Calculated properties

With r2SCAN + SOC, we obtain for TeSe2 in No. 166 (remark: The undoped crystal's own electrons and holes change the coefficient by 10 μV/K or more up to 10¹⁹ per cm³ at 300 K, up to 10²⁰ at 600 K and up to 10²⁰ at 900 K, and the second set's often at heavier doping and lower temperature too. Those values, of which some even have their sign reversed, hang on the gap, and on giving electrons and holes the same relaxation time. r2SCAN usually makes a gap too narrow. HSE06 gives these bands a gap of 0.21 eV) an intrinsic S at room temperature (DOS scattering model) of -139 μV/K, an intrinsic S at T = 600 K (DOS scattering model) of -70 μV/K and an intrinsic S at T = 900 K (DOS scattering model) of -48 μV/K.